Calculated properties

Formula; System; Method; Remark; Relative energy of the parent bulk polymorph, referenced to bulk monoclinic P21/c [meV per cation]
slab model of the orthorhombic Pca21 HfO2 (111) surface (free-standing, 8 cation layers); P ∥ c, 4 H2O(ads) per face, 45 Å² cell; LDA on r2SCAN+rVV10 geometries; not checked against measurements; 48.6
slab model of the orthorhombic Pca21 Hf0.5Zr0.5O2 (010) surface (free-standing, 3 cation layers); [001] polar axis, Hf and Zr on alternating atomic planes, pristine surfaces; one-shot HSE06 on r2SCAN+rVV10 orbitals and geometries; not checked against measurements; 66.1
slab model of the orthorhombic Pca21 ZrO2 (011) surface (free-standing, 8 cation layers); polar axis [001], 1 × (O → NH) per side per 38 Å², surfaces named by the polarization before relaxation; r2SCAN+rVV10; not checked against measurements; 34.8